Computed values

Calculations on BiScO3 (space group R3m, rhombohedral) with HSE yield a theoretical smallest direct gap of 4.65 eV.
Calculations on Cs2ReCl6 (space group Fm-3m, cubic) with time-dependent LDA yield a main peak position of the TDDFT energy-loss function of 22.9 eV.
Calculations on TaNbS (space group P4/nmm, tetragonal) with r²SCAN yield a magnetic moment per atom of 0.0 μB per atom.
Measurements on Ta2O5 (phase not stated) find a refractive index of 2.27 (at 488 nm). With r²SCAN, of the electrons alone, at long wavelengths, we obtain for Ta2O5 (space group I-4, tetragonal) an optical index n of 2.149 and a birefringence of 0.058.